DFT results

BaIr2B2 (space group I4/mmm) / r²SCAN+rVV10 / bulk elastic modulus: 113 GPa
CsK5Mg6F18 (space group Cmcm) / r²SCAN+rVV10, for its lowest face / γs: 0.18 J/m² / ionisation energy (IE) for this crystal face: 5.49 eV
CuBe3AlO5 (space group P3m1) / r2SCAN / shear modulus: 125 GPa / elastic modulus (E): 313 GPa
CaPbGeO4 (space group Pnma), (100) surface / r²SCAN+rVV10 / E_surf: 0.49 J/m²
TmTcN2 (space group Pnma) / r2SCAN / cell volume per atom: 11.3 Å³ per atom
La7BiTi8Sb8O48 (space group P312) / HSE06 / magnetization M: 0.00 μB/atom
KAgCuNbSe4 (space group Ama2) / derived from HSE06, and from the study of doping limits (r²SCAN+rVV10, against HSE06's band edges) / energy span from the hole-doping limit to the electron-doping limit: 1.10 eV
Li2Mg2HfO5 (space group C2/m) / r2SCAN / shear modulus: 97 GPa / elastic modulus (E): 233 GPa
ScCo2Si2 (space group I4/mmm), (105) surface, no spin / r2SCAN / E_surf: 2.08 J/m²
ordered Cs0.125K0.875Si (space group Pa-3) / DD-r²SCANH with spin-orbit coupling / calculated energy band gap: 2.82 eV
SrCaNi (space group P21/m) / r²SCAN+rVV10 / formation energy per atom: -0.02 eV per atom
ordered Sn0.1Si0.9 (0 5 1) (space group Imm2) / r2SCAN (remark: may be polar) / E_surf: 1.47 J/m²